1. LaI2Cl in I4/m, #87: r2SCAN+rVV10 mass density 4.69 g/cm^3, energy above the convex hull of competing phases 19 meV/atom, cohesion energy 4.24 eV per atom
2. Ti10Si3B17 in P-3m1, #164: r2SCAN mass density 4.29 g/cm^3, energy above the convex hull of competing phases 68 meV/atom, cohesion energy 6.50 eV per atom, electronic density of states at the Fermi level N(EF) 0.16 per eV per atom
3. Rh3Al in I4/mmm, #139: r2SCAN mass density 10.20 g/cm^3, energy above the convex hull of competing phases 67 meV/atom, cohesion energy 5.49 eV per atom, electronic density of states at the Fermi level N(EF) 0.66 per eV per atom; vs expt.: Rh3Al (phase not stated): density = 10.089 g/cm³ (X-ray)
4. HgAl2SiSe4S2 in P-4, #81: r2SCAN+rVV10 mass density 4.54 g/cm^3, energy above the convex hull of competing phases 84 meV/atom, cohesion energy 3.71 eV per atom
5. MgBe2P2 in P-3m1, #164: r2SCAN mass density 2.43 g/cm^3, energy above the convex hull of competing phases -81 meV/atom, cohesion energy 3.79 eV per atom
6. Ta2WMo2O14 in Pmn21, #31: r2SCAN+rVV10 mass density 6.06 g/cm^3, energy above the convex hull of competing phases 25 meV/atom, cohesion energy 6.55 eV per atom
7. Fe7Co8Al in Pm-3m, #221: r2SCAN mass density 8.08 g/cm^3, energy above the convex hull of competing phases 1 meV/atom, cohesion energy 4.89 eV per atom, electronic density of states at the Fermi level N(EF) 0.25 per eV per atom
8. W2AlB2 in Pmmn, #59: r2SCAN mass density 12.51 g/cm^3, energy above the convex hull of competing phases 9 meV/atom, cohesion energy 6.72 eV per atom, electronic density of states at the Fermi level N(EF) 0.23 per eV per atom